Compound & Symmetry & Case & Theory & Result \\
\hline
NbSTe & R3m, no. 160 & - & rSCAN & density of states within about 0.2 eV of the Fermi level 1.018 states/eV per atom; mean Fermi velocity 2.097 10⁵ m/s \\
MnP-type PtGe & Pnma, no. 62 & - & revPBE & density of states within about 0.2 eV of the Fermi level 0.249 states/eV per atom \\
HfZrTi2Si8 & C222 & neutral Ti vacancy, 36-atom cell & AM05 & density of states within about 0.4 eV of the Fermi level 0.385 states/eV per atom \\
ordered W$_{0.5}$Mo$_{0.5}$Si$_2$ & I4$_1$/amd, no. 141 & - & MACE-MPA-0 (machine-learned potential) & volume 13.5 Å³/atom \\